HSE06-D3(BJ)//r²SCAN+rVV10 with a CCSD(T) cluster correction predicts that the etch step (*O)2SiF2 + HF(g) + MeOH(g) → (*O)SiF3 + *OH + CH3OH(g) (HF breaking the Si-O back bond, with MeOH as the proton's relay) on α-quartz SiO2(0001) with a geminal silanol density of 9.7 nm⁻² (1.44 nm² surface cell) (remark: not checked against measurements; a better way to the gas may need less) has a desorption energy of the gaseous product of 0.45 eV.